DFT results

AM05 predicts that Pb2InNbO6 (Amm2, no. 38) has an electron band mass of 0.85 m0.